First-principles data

Y2MgAg6 in I4/mmm, #139, (110)-oriented surface | r2SCAN meta-GGA | work function φ: 3.70 eV
PdTl in P63/mmc, #194, (10-10)-oriented surface | r2SCAN meta-GGA | work function φ: 3.84 eV
ZrRuSi2 in Cmcm, (010) surface | r2SCAN meta-GGA | work function φ: 4.51 eV
ZrTi2 in C2/m, (001) surface | r2SCAN meta-GGA | work function φ: 4.00 eV
TiNi3 in P63/mmc, (10-10) surface, no spin | r2SCAN meta-GGA | work function φ: 4.91 eV
Cu3Ge in Fm-3m, #225, (331)-oriented surface | r2SCAN meta-GGA | work function φ: 4.67 eV [experiment: Cu3Ge (ε1, orthorhombic, Pmmn): work function 4.47 eV (film, epitaxial on c-plane sapphire, average, calibrated against HOPG, KPFM)]
Pd2Cu11Zn7 in Pmmm, #47, (021)-oriented surface | r2SCAN meta-GGA | work function φ: 4.78 eV
YVB4 in P6/mmm, #191, (0001)-oriented surface | r2SCAN meta-GGA | work function φ: 3.46 eV
Ti4SiC3 in R-3m, (01-18) surface | r2SCAN meta-GGA | work function φ: 3.84 eV
Mg2IrSn in P63/mmc, #194, (10-12)-oriented surface | r2SCAN meta-GGA | work function φ: 3.85 eV
NbO-type MoN, (110)-oriented surface | r2SCAN meta-GGA | work function φ: 4.09 eV [experiment: MoN (phase not stated): work function 5.33 eV (capacitor top electrode material)]
MnCo2Ga4 in P4/mmm, #123, (101)-oriented surface | r2SCAN meta-GGA | work function φ: 4.28 eV
cubic Laves phase LuCo2 in Fd-3m, (331) surface | r2SCAN meta-GGA | work function φ: 3.35 eV
Ta4CN3 in P-6m2, #187, (11-20)-oriented surface | r2SCAN meta-GGA | work function φ: 4.54 eV
Pt7Al3O6 in P-3m1, #164, (01-12)-oriented surface | r2SCAN meta-GGA | work function φ: 5.22 eV
Zr8Re in R-3, #148, (12-32)-oriented surface | r2SCAN meta-GGA | work function φ: 3.35 eV
Y5SiS4 in I4/m, #87, (110)-oriented surface | r2SCAN meta-GGA | work function φ: 2.21 eV
U2V2C3 in C2/m, #12, (201)-oriented surface | r2SCAN meta-GGA | work function φ: 3.67 eV
FeSi-type PtGa, (110)-oriented surface | r2SCAN meta-GGA | work function φ: 4.80 eV
ErNbRu2 in Fm-3m, #225, (110)-oriented surface | r2SCAN meta-GGA | work function φ: 3.87 eV
Mg5In2Ga in I4/mcm, #140, (411)-oriented surface | r2SCAN meta-GGA | work function φ: 3.77 eV
BaPd2As2 in P4/mmm, #123, (103)-oriented surface | r2SCAN meta-GGA | work function φ: 3.47 eV
PtTe8 in Fmmm, #69, (012)-oriented surface | r²SCAN+rVV10 | work function φ: 4.73 eV
TaB in Cmcm, (001) surface | r2SCAN meta-GGA | work function φ: 3.60 eV [experiment: TaB (Cmcm): work function 2.9 eV]
WRe in P4/nmm, (001) surface | DFT (PBEsol) | work function φ: 4.37 eV
Co5Te8 in P-3m1, #164, (0001)-oriented surface | r2SCAN meta-GGA | work function φ: 4.55 eV
DyNiB4 in Pbam, #55, (121)-oriented surface, no spin | r2SCAN meta-GGA | work function φ: 3.90 eV
Ti3O4F in Cmcm, #63, (001)-oriented surface | DFT (PBEsol) | work function φ: 3.02 eV
MgNb2Si2 in P4/mbm, #127, (211)-oriented surface | r2SCAN meta-GGA | work function φ: 4.16 eV
Zr3CdO in Pm-3m, #221, (110)-oriented surface | r2SCAN meta-GGA | work function φ: 3.52 eV
HoB12 in Fm-3m, (110) surface | r2SCAN meta-GGA | work function φ: 3.64 eV [experiment: HoB12 (phase not stated): work function 4.43 eV (compact sample, effective value at 1900 K, thermionic emission)]
LiZrTe2 in P-3m1, #164, (01-13)-oriented surface | r²SCAN+D4 | work function φ: 3.54 eV